Calculated properties

## C1 Li1 Lu1 O6 Si1 [R3, No. 146]
hybrid DFT (HSE06) results
remark: doubtful: it includes the strain energy of another functional's geometry
energy relative to the composition-weighted average of LiLuC2O6 and LiLuSi2O6 in their R-3 forms: 119.1 meV atom⁻¹